DFT results

Sr16Al8Ta3Nb5O48 [P4/mmm] by HSE06 hybrid DFT -> calculated band gap 4.7 eV